First-principles data

a-SiO2 (4.1 OH/nm²), dicarbonyl(cyclopentadienyl)cobalt adsorbed on a full inhibitor layer of bis(dimethylamino)dimethylsilane (bound by SiMe2(NMe2)2 + H* → SiC4H12N* + C2H7N; 2.1 per nm²), less one molecule per cell,, 1.45 nm² periodic slab model by r²SCAN+rVV10 (remark: one patch of a glass that a learned potential made; the reference layer relaxed to a lower form; the slab has a lower form) → closest H···O contact, H of the molecule to O of the surface 2.38 Å, precursor Co height above the top non-hydrogen atom of the undisturbed layer -0.6 Å, total Bader charge of the adsorbed molecule 0.00 e
clean (111) facet of Pt, H2O adsorbed on a full inhibitor layer of acetylacetone (enol) (bound by Hacac → C5H7O2* + ½ H2; 2.4 per nm²), 1.67 nm² periodic slab model by r²SCAN+rVV10 → closest H···O contact, H of the molecule to O of the surface 2.08 Å, total Bader charge of the adsorbed molecule -0.03 e
amorphous MoO3 surface bearing 4.1 OH groups per square nanometer, a model of the native oxide on Mo metal, tricarbonyl(trimethylenemethane)ruthenium adsorbed on a full inhibitor layer of aniline (bound by aniline + OH* → C6H6N* + H2O; 2.7 per nm²), 1.46 nm² periodic slab model by r²SCAN+rVV10 (remark: one patch of a glass that a learned potential made) → closest H···O contact, H of the molecule to O of the surface 2.30 Å, precursor Ru height above the top non-hydrogen atom of the undisturbed layer -1.2 Å, total Bader charge of the adsorbed molecule 0.01 e